Simulation summary

Calculations on Y2CuAg (space group P4/mmm) with r²SCAN yield an Y 4d orbital occupancy per atom of 2.2, a centre of gravity of the occupied Y 4d states with respect to the Fermi energy of -1.85 eV, a Cu 3d orbital occupancy per atom of 9.7, a centre of gravity of the occupied Cu 3d states with respect to the Fermi energy of -2.96 eV, an Ag 4d orbital occupancy per atom of 9.7 and a centre of gravity of the occupied Ag 4d states with respect to the Fermi energy of -5.40 eV.